First-principles data

Mo7Sb8S14 (space group No. 143) was studied in r2SCAN+rVV10, where its cell volume per atom equals 24.4 Å^3/atom.
Ti3(CN2)N3 (space group No. 47) was studied in r2SCAN, where its cell volume per atom equals 11.5 Å^3/atom.
CdGeSe2 (space group Pnma) was studied in r2SCAN, where its cell volume per atom equals 26.9 Å^3/atom.
Within r2SCAN+rVV10, MgTiTa2Mo2O12 (space group Cmmm) is found to have a cell volume per atom of 11.1 Å^3/atom.